r2SCAN gives SrNdSi₄ in I4̄m2 a mean atomic volume of 21.8 A^3/atom.

r2SCAN+rVV10 gives In₂BiAs in I4̄2d (remark: without scattering by electrons) a κ_ph,a (300 K, r2SCAN BTE) of 4.61 W/m-K, a lattice thermal conductivity along the b axis at 300 K (BTE, r2SCAN) of 4.61 W/m-K, a κ_L along c at 300 K (r2SCAN-BTE) of 4.68 W/m-K, an average lattice thermal conductivity κ_L at 300 K without isotope scattering (Boltzmann transport equation, r2SCAN) of 4.64 W/m-K and a lattice thermal conductivity along the most conductive direction at 300 K (BTE, r2SCAN) of 4.68 W/m-K.

r2SCAN gives the (001) surface of Zr₄N₅ in C2/m a surface formation energy of 1.42 J/m².

r2SCAN predicts that the (100) surface of Fe₁₃Si₂ in P1̄ has an electron work function of 4.13 eV.

r2SCAN predicts that the (121) surface of PbNbO₃ in Imma has an electron work function of 3.63 eV.

r2SCAN predicts that the (121) surface of InAlO₃ in Pnma has an ionization potential (IP) of 6.86 eV.

isotropic Eliashberg theory in PBEsol predicts that La₂Pt₃Si in Pmm2 has a superconducting transition temperature from isotropic Eliashberg theory of 1.5 K.

r2SCAN+rVV10 gives nevskite (bismuth monoselenide) a shear modulus μ of 19 GPa and a tensile modulus of 48 GPa.

r2SCAN gives the (121) surface of SmZn₂ in Imma a surface formation energy of 1.11 J/m².

r2SCAN predicts that InAlSb2 in P-4m2 has a mean atomic volume of 32.1 A^3/atom.

r2SCAN gives the (110) surface of Rh₆In₂Si in Fm3̄m an electron work function of 4.54 eV.

r2SCAN gives Nd₂SnI₂ in R3̄m a mean atomic volume of 39.5 A^3/atom.